- La2Rh4Ge3Sb (P-4m2): r2SCAN 5d-projected electron count per La site in the occupied bands 2.1, La 5d-band center vs. E_F (occupied states) -2.70 eV, 4f-projected electron count per La site in the occupied bands 0.2, La 4f-band center vs. E_F (occupied states) -1.91 eV, 4d-projected electron count per Rh site in the occupied bands 8.4, Rh 4d-band center vs. E_F (occupied states) -2.79 eV
- Cu2ZnSnS4 (I-4): r2SCAN elastic constant C11 102 GPa, elastic constant C12 63.9 GPa, elastic constant C13 64.4 GPa, elastic constant C33 104 GPa, elastic constant C44 45.3 GPa, elastic constant C66 44.7 GPa